| Formula | Space group | System | Method | Remark | Result |
|---|---|---|---|---|---|
| W | #229 | tungsten-vacancy-assisted migration of tungsten-site platinum, path: the lowest for long-range travel | RPBE | - | diffusion barrier 1.69 eV |
| TaN | #187 | interstitial palladium diffusion | RPBE on r2SCAN geometries | not checked against measurements | in-plane migration barrier, (001) plane 2.05 eV; upper bound on the migration barrier for three-dimensional diffusion 3.83 eV; dissolution energy of Pd at the rate-limiting saddle point (reference: bulk palladium) 13.38 eV; relative energy of the true interstitial configuration, referenced to the most stable configuration with the atom on a host site 0.30 eV; migration barrier for purely interstitial diffusion, without occupying a host lattice site 2.66 eV |
| diffusion of the interstitial O along the coincidence interface of Al-terminated θ-CuAl2(001) with O-terminated α-quartz SiO2(0001) | - | 3:5 heterointerface supercell, azimuthal angle 15°, misfit strain of 3.5% and -0.4% accommodated in SiO2 | RPBE | the same calculation in r2SCAN missed its lab check; an idealized interface | diffusion barrier along [010] 1.84 eV; diffusion barrier along [-100] 1.84 eV; migration barrier along the easiest direction, referenced to bulk 0.76 eV; migration barrier in the easiest direction minus the bulk's, plus the segregation energy -0.32 eV |
| Ti3SiC2 | P63/mmc | Ca migration by the vacancy mechanism, on Si's site, paired with a vacancy of Si | RPBE on r2SCAN geometries | not checked against measurements; activation energies built on it missed their lab check | in-plane migration barrier, (001) plane 0.86 eV; peak energy of the highest impurity–vacancy exchange step, measured from the most strongly bound impurity–vacancy pair 0.78 eV |
| Ni2Si | #62 | tantalum diffusion by exchange with a vacancy, substitutional on the Ni site, paired with a Ni vacancy, b < a < c setting | PBEsol on r2SCAN geometries | not checked against measurements; activation energies built on it missed their lab check | diffusion barrier along [010] 1.78 eV; upper bound on the migration barrier for three-dimensional diffusion 2.09 eV; peak energy of the highest impurity–vacancy exchange step, measured from the most strongly bound impurity–vacancy pair 1.40 eV |
| TaB2 | #191 | cadmium diffusion by exchange with a vacancy, on the Ta sublattice, in a pair with one Ta vacancy | PBEsol on r2SCAN geometries | not checked against measurements; a structure wasn't relaxed in its final electronic state; activation energies built on it missed their lab check | in-plane migration barrier, (001) plane 6.25 eV; upper bound on the migration barrier for three-dimensional diffusion 8.44 eV; peak energy of the highest impurity–vacancy exchange step, measured from the most strongly bound impurity–vacancy pair 0.65 eV |
| Ti2AlN | P63/mmc | Ir migration by the vacancy mechanism, on Al's site, paired with a vacancy of Al | DFT (r2SCAN) | not checked against measurements; activation energies built on it missed their lab check | in-plane migration barrier, (001) plane 0.97 eV; peak energy of the highest impurity–vacancy exchange step, measured from the most strongly bound impurity–vacancy pair 0.97 eV |
| ZrSi2 | #63 | interstitial germanium diffusion, with b the longest axis and c the shortest | RPBE on r2SCAN geometries | not checked against measurements | diffusion barrier along [001] 1.29 eV; in-plane migration barrier, (010) plane 1.42 eV; upper bound on the migration barrier for three-dimensional diffusion 3.91 eV; dissolution energy of Ge at the rate-limiting saddle point (reference: bulk germanium) 4.48 eV |
| HfC | #225 | zinc diffusion by exchange with a vacancy, on the Hf sublattice, in a pair with one Hf vacancy | PBEsol on r2SCAN geometries | not checked against measurements; activation energies built on it missed their lab check | barrier to long-range 3D migration 6.02 eV; peak energy of the highest impurity–vacancy exchange step, measured from the most strongly bound impurity–vacancy pair 3.22 eV |
| Ti2AlC | #194 | interstitial platinum diffusion | DFT (r2SCAN) | not checked against measurements | in-plane migration barrier, (001) plane 0.46 eV; upper bound on the migration barrier for three-dimensional diffusion 9.30 eV; dissolution energy of Pt at the rate-limiting saddle point (reference: bulk platinum) -0.47 eV |
| WC | #187 | calcium diffusion by exchange with a vacancy, on the W sublattice, in a pair with one W vacancy | RPBE on r2SCAN geometries | not checked against measurements; activation energies built on it missed their lab check | in-plane migration barrier, (001) plane 4.31 eV; upper bound on the migration barrier for three-dimensional diffusion 4.31 eV; peak energy of the highest impurity–vacancy exchange step, measured from the most strongly bound impurity–vacancy pair 1.02 eV |
| RuSi | Pm-3m | Pt migration by the vacancy mechanism, on Si's site, paired with a vacancy of Si | PBEsol on r2SCAN geometries | not checked against measurements; an upper bound; activation energies built on it missed their lab check | barrier to long-range 3D migration 2.65 eV; peak energy of the highest impurity–vacancy exchange step, measured from the most strongly bound impurity–vacancy pair 1.56 eV |
| OsAl | Pm-3m | Co migration by the vacancy mechanism, on Os's site, paired with a vacancy of Os | PBEsol on r2SCAN geometries | not checked against measurements; an upper bound; activation energies built on it missed their lab check | barrier to long-range 3D migration 2.94 eV; peak energy of the highest impurity–vacancy exchange step, measured from the most strongly bound impurity–vacancy pair 2.93 eV |
| diffusion of the pair of substitutional Cu and a vacancy on Ni sites along the coincidence interface of NiAl(110) with Si-terminated 3C-SiC(111) | - | matched at 10:14 surface cells, rotated by 10.9°, SiC strained by 1.4% and -0.6% | RPBE | the same calculation in r2SCAN missed its lab check; an idealized interface | diffusion barrier along [001] 2.85 eV |
| V2AlC | #194 | zinc diffusion by exchange with a vacancy, on the Al sublattice, in a pair with one Al vacancy | PBEsol on r2SCAN geometries | not checked against measurements; activation energies built on it missed their lab check | in-plane migration barrier, (001) plane 0.79 eV; peak energy of the highest impurity–vacancy exchange step, measured from the most strongly bound impurity–vacancy pair 0.70 eV |
| W2C | P-31m | Li migration by the vacancy mechanism, on W's site, paired with a vacancy of W | PBEsol on r2SCAN geometries | not checked against measurements; activation energies built on it missed their lab check | diffusion barrier along [001] 3.18 eV; upper bound on the migration barrier for three-dimensional diffusion 3.28 eV; peak energy of the highest impurity–vacancy exchange step, measured from the most strongly bound impurity–vacancy pair 1.27 eV |
| RuTi | #221 | potassium diffusion by exchange with a vacancy, on the Ru sublattice, in a pair with one Ru vacancy | PBEsol on r2SCAN geometries | not checked against measurements; activation energies built on it missed their lab check | barrier to long-range 3D migration 4.14 eV; peak energy of the highest impurity–vacancy exchange step, measured from the most strongly bound impurity–vacancy pair 4.14 eV |
| Mo3Si | #223 | germanium diffusion by exchange with a vacancy, on the Mo sublattice, in a pair with one Mo vacancy | PBEsol on r2SCAN geometries | not checked against measurements; an upper bound; activation energies built on it missed their lab check | barrier to long-range 3D migration 2.24 eV; peak energy of the highest impurity–vacancy exchange step, measured from the most strongly bound impurity–vacancy pair 0.80 eV |
| RhAl | Pm-3m | Ga migration by the vacancy mechanism, on Rh's site, paired with a vacancy of Rh | RPBE on r2SCAN geometries | not checked against measurements; an upper bound; activation energies built on it missed their lab check | barrier to long-range 3D migration 3.06 eV; peak energy of the highest impurity–vacancy exchange step, measured from the most strongly bound impurity–vacancy pair 0.88 eV |
| Nb2N | #162 | manganese diffusion by exchange with a vacancy, on the Nb sublattice, in a pair with one Nb vacancy | PBEsol on r2SCAN geometries | not checked against measurements; activation energies built on it missed their lab check | in-plane migration barrier, (001) plane 2.65 eV; upper bound on the migration barrier for three-dimensional diffusion 3.26 eV; peak energy of the highest impurity–vacancy exchange step, measured from the most strongly bound impurity–vacancy pair 2.28 eV |
| TiTaN2 | #141 | interstitial palladium diffusion, ordered alloy | optB86b-vdW on r2SCAN geometries | not checked against measurements | diffusion barrier along [010] 0.76 eV; barrier to long-range 3D migration 0.93 eV; dissolution energy of Pd at the rate-limiting saddle point (reference: bulk palladium) 9.57 eV |
| zinc-blende GaP | F-43m | B migration by the interstitial mechanism, path: the lowest for long-range travel, charge -1 | hybrid DFT (HSE06) | not checked against measurements | diffusion barrier 0.88 eV |
| baddeleyite (ZrO2) | - | interstitial germanium diffusion, path: the lowest for long-range travel within one plane, charge 0 | DFT-PBEsol | not checked against measurements | diffusion barrier 2.76 eV |
| Si adatom on the WSi2(001) surface terminated by Si atoms (bulk space group C11b) | - | ideal surface with the energetically preferred termination | DFT-PBEsol | the same calculation in r2SCAN missed its lab check on pure metals' adatoms; this ideal face wouldn't be stable in equilibrium | E_m 1.11 eV |